With r²SCAN, we obtain for Cu4Co2SiGeO10 [Cm] (remark: doubtful) an enthalpy of mixing ΔH_mix from the C2/m end members Cu2CoSiO5 and Cu2CoGeO5 of 1.443 meV/atom.